With HSEsol, we obtain for ScNbZr2Ti4As4 in Amm2 a N(E) within ~0.4 eV of E_F of 0.437 states/eV per atom. Calculations on Fe4Ir8In3Ga in Pm-3m (on the lattice of Fe4Co8In3Ga) with DFT (r2SCAN) yield a N(E) within ~0.4 eV of E_F of 0.529 states/eV per atom, a spin polarization ratio near the Fermi energy of -63.41 % and a max. atomic spin moment m_s of 3.290 μ_B. With BLYP, we obtain for CoAuCuBi3 in P-3m1 a N(E) within ~0.4 eV of E_F of 0.706 states/eV per atom. Calculations on SnPt3Se8 in C2/m with optB88-vdW yield a N(E) within ~0.4 eV of E_F of 0.179 states/eV per atom. With r²SCAN+D3(BJ), we obtain for W3TaSe8 in P-6m2 a N(E) within ~0.4 eV of E_F of 0.204 states/eV per atom. Calculations on HfZrTi2Te8 in P2/m (uniaxial [100] strain of -2.25%, laterally clamped) with GAM yield a N(E) within ~0.4 eV of E_F of 0.457 states/eV per atom. Calculations on FeCo6Ga3 in P21/m (uniaxial strain ε = +1.5% along [100]) with DFT-PBEsol yield a N(E) within ~0.4 eV of E_F of 0.846 states/eV per atom, a spin polarization ratio near the Fermi energy of -41.66 %, a max. atomic spin moment m_s of 2.760 μ_B, an E_strained − E_unstrained of 1.573 meV per atom and a uniaxial stress (tension positive) of 2.965 GPa. With r²SCAN+SOC, we obtain for BaSrZn6In in P3m1 a N(E) within ~0.4 eV of E_F of 0.441 states/eV per atom. Calculations on MnPd2Al4 in R-3m (spins ferromagnetic) with HISS yield a N(E) within ~0.4 eV of E_F of 0.195 states/eV per atom, a spin polarization ratio near the Fermi energy of 26.51 % and a max. atomic spin moment m_s of 4.069 μ_B. With DFT (LDA), we obtain for Hf4NiSb in P4/mcc a N(E) within ~0.4 eV of E_F of 0.997 states/eV per atom. Calculations on Fe6Co2MnNi in P4mm (P4mm ordering, 14% unlike pairs) with DFT (r2SCAN) yield a N(E) within ~0.4 eV of E_F of 0.646 states/eV per atom, a spin polarization ratio near the Fermi energy of -55.94 %, a max. atomic spin moment m_s of 3.376 μ_B and a total energy with respect to the P4mm configuration with 0% unlike-atom pairs of 13.43 meV per atom. With GFN1-xTB (tight binding), we obtain for SnSi7C3Ge5 in R3m (strained +1.5% in shear between [1-100] and [11-20]) a N(E) within ~0.4 eV of E_F of 0.111 states/eV per atom. Calculations on Sc3WHf3N8 in R-3m with hybrid DFT (HSE06) yield a N(E) within ~0.4 eV of E_F of 0.227 states/eV per atom. With DFT (r2SCAN), we obtain for VPdPt in Fddd a N(E) within ~0.4 eV of E_F of 0.737 states/eV per atom and an energy relative to the Pmmm ordering of -9.558 meV per atom. With optPBE-vdW, we obtain for Ti6C3N2 in C2/m (-1% (010) biaxial strain) a N(E) within ~0.4 eV of E_F of 0.369 states/eV per atom, an E_strained − E_unstrained of 3.344 meV per atom and an avg. in-plane stress (+ = tension) of -4.852 GPa. Calculations on NbWTi2Te8 in Pmm2 with MS0 yield a N(E) within ~0.4 eV of E_F of 0.454 states/eV per atom. Calculations on Mo2WSi3C6 in P3m1 with hybrid DFT (HSE06) yield a N(E) within ~0.4 eV of E_F of 0.302 states/eV per atom. With DFT (r2SCAN), we obtain for Y8Fe2InGa5 in I4/mmm (using the Sc8Fe2InGa5 cell parameters) a N(E) within ~0.4 eV of E_F of 0.414 states/eV per atom. Calculations on Nb3SnS5Se3 in P3m1 with r²SCAN+rVV10 yield a N(E) within ~0.4 eV of E_F of 0.488 states/eV per atom. Calculations on C18H8N4Te2 in C2/m (under an applied pressure of 1 GPa) with TASK yield a N(E) within ~0.4 eV of E_F of 0.118 states/eV per atom. Calculations on ZrTiTa2Nb4Ge4 in Pmm2 (using the ZrTiTa2V4Ge4 cell parameters) with SOGGA yield a N(E) within ~0.4 eV of E_F of 0.446 states/eV per atom. Calculations on W6Os7 in R-3m with DFT (r2SCAN) yield a N(E) within ~0.4 eV of E_F of 0.795 states/eV per atom. With rMS-RPBEl, we obtain for Ni4Cu5Sn3 in P3m1 a N(E) within ~0.4 eV of E_F of 0.461 states/eV per atom. Calculations on Ti4MoWSe2Te10 in Cm (uniaxial strain ε = -2% along [010]) with hybrid DFT (HSE06) yield a N(E) within ~0.4 eV of E_F of 0.488 states/eV per atom.